Calculated properties

Task: estimate the r2SCAN+rVV10 result for C₄H₁₃N₃NiO₆V₂ (P1̄, No. 2).
Answer: nearest-neighbour N–H distance 1.02 Å, nearest-neighbour H–C distance 1.09 Å, nearest-neighbour V–O distance 1.62 Å and nearest-neighbour Ni–O distance 2.02 Å

Q: What does r²SCAN give for Ni₂TiSi (Cmcm, No. 63)?
A: The nearest-neighbour Ni–Si distance is 2.27 Å and the nearest-neighbour Ti–Si distance is 2.53 Å.

Q: What does r2SCAN+rVV10 give for AgCu₂AsTe₄ (I4̄2m, No. 121)?
A: The nearest-neighbour Cu–Te distance is 2.54 Å, the nearest-neighbour As–Te distance is 2.66 Å and the nearest-neighbour Ag–Te distance is 2.75 Å.

Task: estimate the r²SCAN result for Ca₂PtZn₃Ga₄ (P4̄m2, No. 115).
Answer: nearest-neighbour Zn–Ga distance 2.46 Å, nearest-neighbour Pt–Ga distance 2.52 Å and nearest-neighbour Ca–Ga distance 3.20 Å

Q: What does r²SCAN give for YMg2Zn4 (Immm)?
A: The shortest Zn–Zn bond length is 2.53 Å, the nearest-neighbour Mg–Zn distance is 2.80 Å and the nearest-neighbour Y–Zn distance is 3.06 Å.

Task: estimate the r²SCAN result for HfNb₂ (I4/mmm, No. 139).
Answer: shortest Nb–Nb bond length 2.77 Å and nearest-neighbour Hf–Nb distance 3.02 Å

Task: estimate the r²SCAN result for Li₂HgHfF₈ (I4̄, No. 82).
Answer: nearest-neighbour Li–F distance 1.88 Å, nearest-neighbour Hf–F distance 2.07 Å and nearest-neighbour Hg–F distance 2.33 Å

Q: What does r2SCAN+rVV10 give for silicon(IV) selenide (SiSe₂) (I4̄2d, No. 122)?
A: The nearest-neighbour Si–Se distance is 2.29 Å.